Computed values

Compound	Symmetry	Case	Theory	Remark	Mean free path below which phonons carry 50% of the heat [nm]
ZnInGaO4	R3m	Li on Zn's site, ordered model, charge -1, no free-carrier scattering, 1e20 defects/cm³, 300 K, relaxation-time approximation	PBEsol (partly with r²SCAN force constants) + T-matrix and Boltzmann transport	the same calculation in r2SCAN missed its lab check on dopants that give free carriers; the defect's scattering is probably a little low; the real, disordered material conducts heat much less well	200